Crystal, Space group, System, Method, Remark, Engineering shear strain at peak shear stress [%]
BAs, F-43m, "in shear on (001) along [110], other stresses relaxed", r²SCAN, not checked against measurements, 26.2
NbAl3, "I4/mmm, tetragonal", "D022 structure, in shear on (001) along [010], other stresses relaxed", RPBE, not checked against measurements; in r2SCAN an instability sets in before the peak, 31.5
GaP, "F-43m, cubic", "in shear on (111) along [1-10], other stresses relaxed", r²SCAN, not checked against measurements, 31.5
VAl3, I4/mmm, "D022 structure, in shear on (010) along [100], other stresses relaxed", r²SCAN, not checked against measurements, 24.5
Co, "P6_3/mmc, hexagonal", "in shear on (0001) along [1-100], other stresses relaxed", r²SCAN, "not checked against measurements; this functional wrongly puts hcp cobalt above fcc, which may make its peak early", 8.8
Pd2Al3, P-3m1, "D513 structure, in shear on (10-11) along [-12-10], other stresses relaxed", RPBE, "not checked against measurements; the indices depend on the axes' setting, which may be turned 180° about c from the usual one; in r2SCAN an instability sets in before the peak", 24.5